DFT results

[AM05] orthorhombic O4SnTi [Cmmm, #65]: computed band gap = 1.65 eV
[OFR2] hexagonal Cu3N [P6_322, #182]: computed band gap = 0.00 eV; vs expt.: Cu3N (anti-ReO3, Pm-3m): optical gap 1.92 eV (UV-vis absorption)
[HSE06 hybrid DFT] monoclinic S2SeSr6Te3 [C2, #5]: computed band gap = 2.49 eV
[DFT-LDA] rhombohedral BaHfSb2 [R-3m, #166], in the BaHfAs2 lattice: computed band gap = 0.00 eV
[HSE06 hybrid DFT] trigonal Co2P2Zr [P-3m1, #164]: computed band gap = 0.00 eV
[HSE06 hybrid DFT] Be2Zn2TeSe3 [C2]: computed band gap = 2.94 eV
[HSE03] In3P2 [P-3m1]: computed band gap = 0.00 eV
[HSE06 hybrid DFT] Ca2RhNi2 [Immm]: computed band gap = 0.00 eV